| formula | symmetry | system | theory | remark | result |
|---|---|---|---|---|---|
| Cu3Ba2LuO6 | P4/mmm | under uniaxial strain of +2.4% in the [001] direction | PET-OMat-S (machine-learned potential) | - | total energy per atom referenced to zero strain 2.498 meV per atom; uniaxial stress (+ tensile, − compressive) 2.178 GPa |
| CdPbSeTe | R3m | under uniaxial strain of -0.8% in the [0001] direction | PBEsol | - | total energy per atom referenced to zero strain 0.244 meV per atom; uniaxial stress (+ tensile, − compressive) -0.350 GPa |
| ordered MoS0.25Se1.75 | P3m1 | biaxial ε∥ = -0.5%, (0001) plane | PET-OMat-S+D3(BJ) (machine-learned potential) | - | total energy per atom referenced to zero strain 0.619 meV per atom; mean in-plane stress σ∥ (positive = tensile) -1.060 GPa |
| Zr2PbBaO6 | Pmm2 | biaxial ε∥ = +3%, (100) plane | PBE | - | total energy per atom referenced to zero strain 16.28 meV per atom; mean in-plane stress σ∥ (positive = tensile) 5.383 GPa |
| Bi4SnTe7 | P-3m1 | (0001)-plane biaxial strain: +1.5%, cell clamped out of plane | rev-vdW-DF2 | - | total energy per atom referenced to zero strain 4.151 meV per atom; mean in-plane stress σ∥ (positive = tensile) 1.247 GPa |
| Ag8SnSe6 | Pmn21 | -1.5% biaxial strain in the (001) plane | PBE | - | total energy per atom referenced to zero strain 1.285 meV per atom; mean in-plane stress σ∥ (positive = tensile) -0.543 GPa |
| Mo4Cr4CN7 | P3m1 | +2% biaxial strain in the (0001) plane, other dimensions held | MACE-MPA-0 (machine-learned potential) | - | total energy per atom referenced to zero strain 18.11 meV per atom; mean in-plane stress σ∥ (positive = tensile) 14.76 GPa |
| PbMg7Se6Te2 | Amm2 | under uniaxial strain of +1.2% in the [001] direction | PBE+D3(BJ) | - | total energy per atom referenced to zero strain 0.249 meV per atom; uniaxial stress (+ tensile, − compressive) 0.226 GPa |
| NbTaAsP | Imm2 | biaxial ε∥ = +2%, (001) plane | PET-MAD-S 1.6 (machine-learned potential) | - | total energy per atom referenced to zero strain 12.63 meV per atom; mean in-plane stress σ∥ (positive = tensile) 6.057 GPa |
| PdCoFe2 | P4/mmm | biaxial ε∥ = -0.5%, (001) plane | EAM (force field) | - | total energy per atom referenced to zero strain 0.056 meV per atom; mean in-plane stress σ∥ (positive = tensile) -0.167 GPa |
| ordered Mg0.75Zn0.25O | C2/m | biaxial ε∥ = -2.4%, (001) plane | vdW-DF-C09 | - | total energy per atom referenced to zero strain 13.38 meV per atom; mean in-plane stress σ∥ (positive = tensile) -9.593 GPa |
| NbAlO4 | Pnc2 | biaxial ε∥ = -1.5%, (100) plane | MACE-MPA-0 (machine-learned potential) | - | total energy per atom referenced to zero strain 5.099 meV per atom; mean in-plane stress σ∥ (positive = tensile) -5.321 GPa |
| SnGeSiN4 | Pm | -1.5% biaxial strain in the (100) plane, other dimensions held | PBE | - | total energy per atom referenced to zero strain 5.847 meV per atom; mean in-plane stress σ∥ (positive = tensile) -4.660 GPa |
| AlGa3As3Sb | Cm | +3.6% [010]/[100] shear strain | GFN1-xTB (tight binding) | - | total energy per atom referenced to zero strain 2.029 meV per atom; shearing stress 0.738 GPa |
| ordered Hf0.5Zr0.5N | P-6m2 | biaxial ε∥ = +2.25%, (10-10) plane | PET-OMat-S (machine-learned potential) | - | total energy per atom referenced to zero strain 18.00 meV per atom; mean in-plane stress σ∥ (positive = tensile) 10.46 GPa |
| Zr2TiHfO8 | I-42m | biaxial ε∥ = -1.5%, (110) plane | PET-OMat-S (machine-learned potential) | - | total energy per atom referenced to zero strain 2.158 meV per atom; mean in-plane stress σ∥ (positive = tensile) -2.273 GPa |
| ordered Mg0.6Zn0.4O | R-3m | +2.25% [1-100]/[11-20] shear strain | SevenNet-l3i5+D3(BJ) (machine-learned potential) | - | total energy per atom referenced to zero strain 1.410 meV per atom; shearing stress 2.099 GPa |
| ordered WS1.5Se0.5 | P3m1 | biaxial ε∥ = -0.5%, (0001) plane | PET-OMAD-S+D3(BJ) (machine-learned potential) | - | total energy per atom referenced to zero strain 0.833 meV per atom; mean in-plane stress σ∥ (positive = tensile) -1.577 GPa |
| SnGe3SSe3 | Pm | +1.2% uniaxial strain along [010] | LDA | - | total energy per atom referenced to zero strain 0.627 meV per atom; uniaxial stress (+ tensile, − compressive) 0.825 GPa |
| petedunnite (CaZnSi2O6) | C2/c | +0.75% shear strain between [100] and [010] | PET-OMat-S (machine-learned potential) | - | total energy per atom referenced to zero strain 0.095 meV per atom; shearing stress 0.332 GPa |
| cubic TiC | - | (001)-plane biaxial strain: +1.5%, cell clamped out of plane | PET-OMat-S (machine-learned potential) | - | total energy per atom referenced to zero strain 7.986 meV per atom; mean in-plane stress σ∥ (positive = tensile) 8.025 GPa |
| NbSSe | - | freestanding sheet, biaxially strained in plane by +1% | PET-OMAD-S (machine-learned potential) | - | total energy per atom referenced to zero strain 2.120 meV per atom; average in-plane stress (tensile positive) 1.025 N/m |
| Cs2SnGeBr6 | P4/m | +0.8% biaxial strain in the (100) plane | SevenNet-l3i5 (machine-learned potential) | - | total energy per atom referenced to zero strain 0.534 meV per atom; mean in-plane stress σ∥ (positive = tensile) 0.281 GPa |
| MgTiS3 | P1 | +1.5% shear strain between [100] and [010] | PBEsol | - | total energy per atom referenced to zero strain 0.413 meV per atom; shearing stress 0.443 GPa |
| Sc2InN3 | P4/mmm | +1.5% uniaxial strain along [001] | PBEsol | - | total energy per atom referenced to zero strain 2.143 meV per atom; uniaxial stress (+ tensile, − compressive) 3.790 GPa |
| Ta2O5 | Cmmm | biaxial ε∥ = -1.5%, (001) plane | PET-OMAD-S (machine-learned potential) | - | total energy per atom referenced to zero strain 11.60 meV per atom; mean in-plane stress σ∥ (positive = tensile) -9.372 GPa |
| Zr2Cu | C2/m | biaxial ε∥ = -1.2%, (010) plane | PET-OMAD-S (machine-learned potential) | - | total energy per atom referenced to zero strain 2.232 meV per atom; mean in-plane stress σ∥ (positive = tensile) -1.659 GPa |
| Ga2FeTe4 | P-42m | biaxial ε∥ = +1%, (001) plane | SevenNet-0 (machine-learned potential) | not the ground state | total energy per atom referenced to zero strain 0.580 meV per atom; mean in-plane stress σ∥ (positive = tensile) 0.335 GPa |
| FeVP2S6 | C2 | biaxial ε∥ = +1%, (001) plane | LDA | doubtful: it includes the strain energy of another functional's geometry | total energy per atom referenced to zero strain 13.61 meV per atom |
| BaSrTi2O6 | P4/mmm | -3% biaxial strain in the (110) plane, other dimensions held | rigid-ion Morse (force field) | - | total energy per atom referenced to zero strain 30.83 meV per atom; mean in-plane stress σ∥ (positive = tensile) -14.24 GPa |
| Ga2Ir2Y3Sb2 | C2/m | under uniaxial strain of +0.5% in the [001] direction | SevenNet-0 (machine-learned potential) | - | total energy per atom referenced to zero strain 0.099 meV per atom; uniaxial stress (+ tensile, − compressive) 0.309 GPa |
| rock-salt MgSe | Fm-3m | under uniaxial strain of +0.75% in the [110] direction | PET-OMat-S+D3(BJ) (machine-learned potential) | - | total energy per atom referenced to zero strain 0.358 meV per atom; uniaxial stress (+ tensile, − compressive) 0.786 GPa |